Simulation summary

At the DFT (PBEsol) level, GaAl2P2Sb in I-4m2 shows a formation energy from the elements of -0.3 eV atom⁻¹.
At the BLYP level, CuYSe2 in P2/m shows a formation energy from the elements of -1.3 eV atom⁻¹.
At the HSE06 hybrid DFT level, Zn3Rh2PtZr3 in P-62m (remark: doubtful: it includes the strain energy of another functional's geometry) shows a formation energy from the elements of -0.8 eV atom⁻¹.
At the PET-MAD-S 1.6 (machine-learned potential) level, ZnNaAs in P-6m2 shows a formation energy from the elements of -0.5 eV atom⁻¹.
At the r2SCAN meta-GGA level, Ga6ScHf2La3 in Cmmm shows a formation energy from the elements of -0.5 eV atom⁻¹.
According to r2SCAN meta-GGA, RuScK2O6 in Fm-3m has a formation energy from the elements of -2.0 eV atom⁻¹.
At the DFT (PBEsol) level, Mg2BaP2O8 in P-3 shows a formation energy from the elements of -2.8 eV atom⁻¹.
According to HSE06 hybrid DFT, Au2GeSe3 in Imm2 has a formation energy from the elements of -0.1 eV atom⁻¹.
At the BEEF-vdW level, PtHf2Se3STe2 in Cm shows a formation energy from the elements of -0.8 eV atom⁻¹.
At the DFT-LDA level, GaSc4N5 in Immm (remark: doubtful: it includes the strain energy of another functional's geometry) shows a formation energy from the elements of -1.9 eV atom⁻¹.
According to vdW-DF2, Cu2La2GeSi in P4mm (remark: doubtful: it includes the strain energy of another functional's geometry) has a formation energy from the elements of -0.5 eV atom⁻¹.
At the MS0 level, La2SbTe in P4/mmm shows a formation energy from the elements of -1.5 eV atom⁻¹.
According to optPBE-vdW, SnGaTi2 in I-4m2 has a formation energy from the elements of -0.3 eV atom⁻¹.
According to HSE06 hybrid DFT, stannite SnHgCu2Se4 has a formation energy from the elements of -0.4 eV atom⁻¹.
At the rVV10 level, PtTiTe4 in P-3m1 shows a formation energy from the elements of -0.5 eV atom⁻¹.
According to DFT-LDA, Al6N2P2SbAs in P1 (remark: doubtful: it includes the strain energy of another functional's geometry) has a formation energy from the elements of -0.7 eV atom⁻¹.
At the rSCAN level, Cd2HgZnTe4 in Pm (remark: doubtful: it includes the strain energy of another functional's geometry) shows a formation energy from the elements of -0.5 eV atom⁻¹.
According to r2SCAN meta-GGA, TaWMoRu in F-43m has a formation energy from the elements of -0.1 eV atom⁻¹.
According to DFT-LDA, Ga2PtS4 in C2/m (remark: doubtful: it includes the strain energy of another functional's geometry) has a formation energy from the elements of -0.5 eV atom⁻¹.
According to DFT-LDA, Ta3Se2 in I4/mmm (remark: doubtful: it includes the strain energy of another functional's geometry) has a formation energy from the elements of -0.5 eV atom⁻¹.
At the HSE06 hybrid DFT level, Nb2TaSb3 in I41md shows a formation energy from the elements of -0.2 eV atom⁻¹.
According to optB88-vdW, tetragonal bismuthyl bromide in P4/nmm (remark: doubtful: it includes the strain energy of another functional's geometry) has a formation energy from the elements of -1.4 eV atom⁻¹. When BiOBr (P4/nmm) is measured, the formation enthalpy is -297 kJ/mol.
At the DFT (PBEsol) level, KFrCl2 in R-3m shows a formation energy from the elements of -1.9 eV atom⁻¹.
According to PET-OMat-S (machine-learned potential), AlNi2Mo in P4/mmm has a formation energy from the elements of -0.3 eV atom⁻¹.